Calculated properties

r2SCAN run on full-Heusler Co₂GaMn, point defect Ru_Ga, substitution level 1/8 finished: density of states within about 0.4 eV of the Fermi energy = 0.764 states/eV per atom, spin polarization near the Fermi level = 5.58 %, total spin magnetic moment of the cell = 40.06 μ_B, largest atomic spin magnetic moment = 3.141 μ_B
optB88-vdW run on BC₂LaY (I4mm, tetragonal), point defect V_La[0], vs. pure elements, 25 atoms/cell (remark: doubtful: it includes the strain energy of another functional's geometry) finished: E_f = 3.11 eV
r²SCAN+SOC run on rock-salt HfN (Fm-3m), Au substituting for Hf, 1 in 27 (remark: doubtful: it includes the strain energy of another functional's geometry) finished: substitution energy = 6.01 eV
LDA run on HfO₆ScTa(100) slab (P4₂nm, tetragonal), 7.2 Å thick finished: calculated E_g^dir = 3.406 eV